DFT results

We ran TASK on a Si dangling bond (backed by two O and one Si) with P in place of the Si near the interface of SiO2 on Si(111) (1.4 Å into the amorphous SiO2 from interface 1) (remark: one site in one model; shallow levels aren't counted) and found that its stable charge across the gap of Si is 0.00 e.
We ran TASK on interstitial H near the interface of HfSiO4 on Si(001) (0.2 Å into the amorphous HfSiO4 from interface 1, the upper (001) face of Si against HfSiO4, bonded to 1 Si at charge +1, bonded to 1 Si at charge -1) (remark: one site in one model; shallow levels aren't counted) and found that its stable charge across the gap of Si is 1 e.
When an O vacancy near the interface of Hf0.5Zr0.5O2/SiO2 on Si(001) (1.6 Å into the amorphous SiO2 from interface 2, the first interface of SiO2 with Hf0.5Zr0.5O2, at a site bonded to 2 Si) is calculated with DFT-r2SCAN (remark: one site in one model; shallow levels aren't counted), the stable charge across the gap of Si is 0.00 e.